infinite-layer CaCuO<sub>2</sub>, tellurium incorporated on the copper sublattice (TeCu), site fraction 1/8 by rev-vdW-DF2+U → density of states within about 0.4 eV of the Fermi level 0.133 states/eV per atom